DFT-LDA predicts that GeSi13 (space group Cm) (+1.6% uniaxial strain along [010]) has a harmonic mean of the directional hole effective masses of 0.219 m_e. HSE06 hybrid DFT gives Sr2MoO5 (space group C2) a calculated electronic band gap of 4.49 eV. HSEsol gives 6R-TaSe2 (space group R3m) a D(E) averaged from about 0.2 eV below to about 0.2 eV above E_F of 0.483 states/eV per atom. CHGNet 0.3.0 (machine-learned potential) gives CaSc2FeO6 (space group R-3) a cell volume per atom of 12.7 Å^3/atom.